Simulation summary

r2SCAN run on amorphous InGaZnO4, O atom (neighbours Zn at 1.94 Å (which has 4 O), In at 2.07 Å (6 O), In at 2.18 Å (6 O), In at 2.34 Å (6 O); 3.59 Å from the defect) at an O vacancy (charge +2; the missing O was bonded to 2 Ga and 1 Zn; nearest metals Zn at 1.9 Å, Ga at 2.1 Å, Ga at 2.7 Å, In at 3.6 Å and Ga at 3.8 Å) (remark: such values missed their lab check; a learned potential made the glass; includes a lasting rearrangement of the glass) finished: NQCC C_Q for ¹⁷O = -2.42 MHz, EFG asymmetry parameter η = 0.31